Computed values

orthorhombic Ca2IrPd3Ga4 [C222], Sn_Ga (site 1 of 3), 1 in 12 by r²SCAN -> substitution energy 0.31 eV
hexagonal CoNiCu2 [P-6m2] by PBEsol+DMFT -> largest lasting moment of a d shell in the paramagnet 1.052 μB, largest instantaneous moment of a d shell 1.666 μB
trigonal Pd2Ag7 [P-31m], (0001) surface plane, 13.9 Å film by PET-OMat-S (machine-learned potential) -> surface energy 0.75 J/m2
orthorhombic MgScNi [Cmcm] by HSEsol -> density of states within about 0.2 eV of the Fermi level 0.495 states/eV per atom
hexagonal Ti5Ge3 [P63/mcm], Li_Ge, 16.7% Li by GGA-PBEsol -> density of states within about 0.4 eV of the Fermi level 0.896 states/eV per atom
tetragonal IrCo8 [I4/mmm], (001) surface plane, 3.5 Å film by HSEsol (remark: doubtful: it includes the strain energy of another functional's geometry) -> surface energy 2.38 J/m2
Ti2CF2 MXene, two-dimensional (2D) nanosheet, 1 layer by DFT-LDA -> work function 4.99 eV
orthorhombic ordered MgS0.2Se0.8 [Immm] by PET-OMat-S (machine-learned potential) -> lowest optical phonon at the zone centre (negative if imaginary) 86.79 cm⁻¹
ScHfAg, (001)-oriented film, about 12 Å thick ({001} on the underlying tetragonal axes) by GGA-PBEsol -> lattice constant a 3.163 Å, lattice constant b 6.316 Å, mean distance to the nearest neighbour 2.922 Å, height between the outermost atoms 9.961 Å
Ru2Pt2NiAl5 [P4/mmm] by r²SCAN -> volume 13.4 Å³/atom
CuAg [Pmma] by PBEsol+D3 -> density of states within about 0.4 eV of the Fermi level 0.326 states/eV per atom
CsCaMnCl6 [C2] by DFT-LDA -> theoretical band gap 0.43 eV